Calculated properties

Compound; Symmetry; Case; Functional; Remark; Result
indium antimonide; F-43m, cubic; substitutional Y on the In site at the (111) intrinsic stacking fault, charge 0; PBEsol on rescaled r2SCAN geometries (VASP); not checked against measurements; segregation energy (on the site nearest the fault plane, negative if bound) -0.118 eV
gas-phase dissociative ionization e⁻ + HfCl4(OMe2) → HfCl3(OMe2)⁺ + Cl + 2 e⁻; -; -; r2SCAN-D4//ωB97X-D3(BJ); not checked against measurements; thermochemical threshold energy at 0 K 10.68 eV
InGaZnO4 in the amorphous phase; -; "O atom (bonded to 2 In and 2 Ga; to 1 In and 2 Ga without the defect; 3.16 Å from the defect) at interstitial H (charge -1; as a hydroxyl; nearest metals In at 2.4 Å, Zn at 2.5 Å, Ga at 2.6 Å, Zn at 2.9 Å and In at 3.0 Å)"; HSE06 on r2SCAN geometries; "such values missed their lab check; a learned potential made the glass; the structure isn't a minimum in HSE06; it may ionize in a larger cell; metals trap two of the electrons, and in HSE06 such forms are almost never as stable as charge +1"; quadrupole coupling C_Q of ¹⁷O -2.54 MHz
CH3Br(ads) → CH3(ads) + Br(ads) on Al-terminated γ-TiAl(110); -; -; rev-vdW-DF2; not checked against measurements; reaction energy (each species adsorbed separately) -1.23 eV
amorphous SiO2 with 4.1 OH per nm²; -; "reaction [C4H7O2]* + HfCp(NMe2)3 → NMe2* + [C4H7O2]Hf(C5H5)(NMe2)2 (HfCp(NMe2)3 = (cyclopentadienyl)tris(dimethylamido)hafnium) at a full inhibitor layer of butanoic acid (bound by nPrCOOH + OH* → C4H7O2* + H2O; 3.4 per nm²), 1.45 nm² cell, gas at 10 Pa"; transition-state theory on r2SCAN+rVV10; "not checked against measurements; from a constrained structure, not a true saddle; one patch of a glass that a learned potential made; the slab has a lower form; with estimated vibrations"; "log10 of the prefactor of the reaction from the adsorbed state in s⁻¹ (250 °C) 10.2; log10 of the rate constant of the reaction from the adsorbed state in s⁻¹ (250 °C) -10.9"
the gas-phase ion-pair formation e⁻ + ReBr → Re⁺ + Br⁻ + e⁻; -; -; CCSD(T)//ωB97X-D3(BJ); "not checked against measurements; a ground state's spin is unsure"; thermochemical threshold energy at 0 K 6.96 eV
transition state for diffusion of H into the stepped Ru(10-15) surface; -; 1.0 H atoms/nm², between its most stable site on the surface and that up to 2.15 Å deep; rev-vdW-DF2; -; "height of H above the clean surface's top atoms -1.75 Å; distance from H to the nearest Ru 1.70 Å; Bader charge of H -0.19 e"
bond breaking in a free SrH molecule to give neutral Sr and H atoms; -; -; PBE0-D3(BJ)//ωB97X-D3(BJ); not checked against measurements; bond dissociation energy at 0 K 1.76 eV
In2O3 in the amorphous phase; -; "In atom (bonded to 5 O; to 6 O without the defect; 3.44 Å from the defect) at interstitial H (charge +1; as a hydroxyl; nearest metals In at 2.4 Å, In at 2.4 Å, In at 2.8 Å, In at 2.9 Å and In at 3.3 Å)"; DFT (r2SCAN); "not checked against measurements; a learned potential made the glass; without the cell's charged background, about 0.2 eV higher per unit of positive charge; with the core hole its sign may differ"; "initial-state In 1s binding-energy shift (relative to its element's mean in the defect-free film) 0.39 eV; initial-state In 1s binding-energy shift (relative to the same atom without the defect) 0.36 eV"
layer of adsorbed N(CH3)2 on Si-terminated HfSi(210) (lattice parameters b < c < a); -; 1.07 nm² cell; rev-vdW-DF2; the surface itself rearranges; "work function (6.5 per nm²) 3.17 eV; mean Bader charge per adsorbate (6.5 per nm²) -0.65 e"
disilicon dinitride oxide; Cmc21, orthorhombic; vacancy–O complex (v_N–O_N), charge 0, atom: O with 2 Si at 1.64 to 1.66 Å, part of the defect; DFT (r2SCAN); the vacancy's electrons may be shared out unevenly; "Bader charge of O (ground state) -1.63 e; change in the Bader charge of O (from the perfect crystal) 0.01 e"
scandium trialuminide; Pm-3m, cubic; Ar interstitial (Ar_i), most stable site, Ar takes a site of Al and pushes that atom out, Ar next to 9 Al and 4 Sc, host Al displaced off the lattice sites, Ar taken from Ar gas; r2SCAN+rVV10 on rescaled r2SCAN geometries; "not checked against measurements; the small cell strains the interstitial, raising its energy"; "solution energy (without zero-point energy) 7.90 eV; solution energy (with zero-point energy from r2SCAN) 7.92 eV"
wurtzite AlN with 8.33% Mg and 8.33% Si on the cation sublattice; -; (0001) film at -2% biaxial strain, one quasi-random Al40Mg4Si4N48 cell; r2SCAN+rVV10; -; "volume per cation site 20.26 Å³; c/a ratio 1.654; mean internal parameter u 0.3762; mean in-plane stress (positive if tensile) -10.1 GPa"
acid–base equilibrium [In(NH2OH)(H2O)5]³⁺ ⇌ H⁺ + [In(NH2OH)(OH)(H2O)4]²⁺ in aqueous medium; -; ligand, in any protonation state: hydroxylamine; PBE0-D3(BJ)/SMD//B3LYP-D4 with no outer waters and a literature proton hydration energy; "the same calculation in ωB97M-V/SMD missed its lab check; the method's mean absolute error on like measurements is 4.1 log units"; pKa at 25 °C -0.3
WS2 (5 layers, AbA BcB CaC AbA BcB stacking order); -; sites lettered from the bottom, anions in capitals; rev-vdW-DF2 with spin-orbit coupling; not checked against measurements; "valence band maximum relative to the vacuum above (at Γ) -5.448 eV; share of the valence band maximum on layer 1 from the bottom 1 %; share of the valence band maximum on layer 2 from the bottom 8 %; share of the valence band maximum on layer 3 from the bottom 29 %; share of the valence band maximum on layer 4 from the bottom 45 %; share of the valence band maximum on layer 5 from the bottom 17 %"
germanium; -; B interstitial (B_i); DD-RSH-CAM; the guest may have taken a host atom's site; distance from the B atom to its nearest neighbour, Ge (charge +1) 2.15 Å